Computed values

Formula & Space group & Case & Functional & Remark & WF [eV] \\
\hline
Cu$_2$SiSeTe$_2$ & Cmc2$_1$, no. 36 & (010) surface plane, 7.0 Å slab & r2SCAN meta-GGA & - & 4.92 \\
SrMgPd & - & slab model of the (100) surface, approximately 8 Å thick & HSE06 hybrid DFT & - & 3.57 \\
Nb$_5$Se$_4$ & I4/m, no. 87 & (001) surface plane, 5.1 Å slab & DFT (PBEsol) & - & 3.94 \\
SrNi$_2$Sb$_2$ & P4/nmm, no. 129 & (100) surface plane, 8.9 Å slab & r2SCAN meta-GGA & - & 3.89 \\
ErPdAsP & P4/nmm, no. 129 & (100) surface plane, 3.9 Å slab & DFT (PBEsol) & - & 4.27 \\
Mg$_3$Y$_3$IrZn$_2$ & P$\bar{6}$2m, no. 189 & (10$\bar{1}$0) surface plane, 12.3 Å slab & DFT (PBEsol) & - & 3.10 \\
TaCo2Al & Fm-3m & (110) surface, 8.3 Å film & HISS & doubtful & 4.85 \\
Sc$_3$GeTe$_2$ & C2/c, no. 15 & (010) surface plane, 6.0 Å slab & SOGGA & - & 3.63 \\
LiInSe$_2$ & R$\bar{3}$m, no. 166 & (10$\bar{1}$0) surface plane, 11.2 Å slab & OFR2 & - & 5.29 \\
V$_5$Cr$_3$ & - & slab model of the (110) surface, thickness ~8 Å, Mo replacing the outermost Cr atoms & DFT-LDA & - & 4.66 \\
Fe$_2$PdNi$_6$ & - & slab model of the (001) surface, thickness ≈ 7 Å, indices referred to the ordered cell, Co substituted for the outermost Ni & DFT (PBEsol) & - & 4.38 \\
Sr$_2$PdGa$_3$ & P$\bar{6}$m2, no. 187 & (11$\bar{2}$0) surface plane, 4.3 Å slab & r2SCAN-L & - & 3.15 \\